Simulation summary

A molybdenum substitutional on tellurium (Mo_{Te}) (site 2 of 5) in Ga₇Te₁₀ (R32) (1 in 20) was studied in LDA, where its total magnetization of the cell equals 4 μ_B and its largest local magnetic moment (spin contribution) equals 2.985 μ_B.

Si substituting for Al in GeAl2O4 (Ama2) (1 in 12) was studied in r2SCAN+rVV10, where its total magnetization of the cell equals 1 μ_B and its largest local magnetic moment (spin contribution) equals 0.188 μ_B.

Within HISS, neutral antisite tantalum on the molybdenum sublattice (Ta_{Mo}) (next to 6 Se) in Mo₂Ta₂Se₅Te₃ (P3m1) (36-atom cell) (remark: doubtful) is found to have a total magnetization of the cell of 6.055 μ_B.

A neutral O vacancy (site 1 of 4) in MnVP2O8F2 (P-1) (28-atom cell) was studied in r2SCAN+rVV10, where its total magnetization of the cell equals 10 μ_B and its largest local magnetic moment (spin contribution) equals 3.398 μ_B.

A neutral vacant magnesium site (Va_{Mg}) in ZnCdMgSe₃ (Cm) (36-atom cell) was studied in r2SCAN, where its total magnetization of the cell equals 1.912 μ_B and its largest local magnetic moment (spin contribution) equals 0.279 μ_B.

A neutral vacant zinc site (Va_{Zn}) (site 5 of 7) in Zn₇CdS₆Se₂ (P1) (32-atom cell) was studied in PBEsol (remark: doubtful: the moment doesn't fit the electron count, so bands are partly filled on this k-mesh), where its total magnetization of the cell equals 0.584 μ_B and its largest local magnetic moment (spin contribution) equals 0.136 μ_B.

Si substituting for S in zinc-blende ZnS (F-43m) (1 in 16) was studied in LDA, where its total magnetization of the cell equals 2 μ_B and its largest local magnetic moment (spin contribution) equals 0.808 μ_B.

Within LDA, a tellurium substitutional on iodine (Te_{I}) in AgRbI₂ (I4̄m2) (1 in 18) is found to have a total magnetization of the cell of 1 μ_B and a largest local magnetic moment (spin contribution) of 0.643 μ_B.

Within r2SCAN, a nitrogen substitutional on oxygen (N_{O}) in cesium trifluoromethoxide (CsCOF₃) (P2₁/c) (1 in 4) is found to have a total magnetization of the cell of 1 μ_B and a largest local magnetic moment (spin contribution) of 0.440 μ_B.

Within r2SCAN+rVV10, a chromium substitutional on vanadium (Cr_{V}) in tetragonal zircon bismuth vanadate (1 in 6) is found to have a total magnetization of the cell of 1 μ_B and a largest local magnetic moment (spin contribution) of 0.916 μ_B.

A cadmium substitutional on gold (Cd_{Au}) in Zn₂Au₂Ba₃As₄ (P3̄m1) (1 in 6) was studied in r2SCAN (remark: doubtful), where its total magnetization of the cell equals 0.334 μ_B and its largest local magnetic moment (spin contribution) equals 0.016 μ_B.

Neutral antisite phosphorus on the cobalt sublattice (P_{Co}) in lithium cobalt phosphate (LiCoPO₄) (C2/c) (42-atom cell) was studied in PBEsol, where its total magnetization of the cell equals 14 μ_B and its largest local magnetic moment (spin contribution) equals 2.457 μ_B.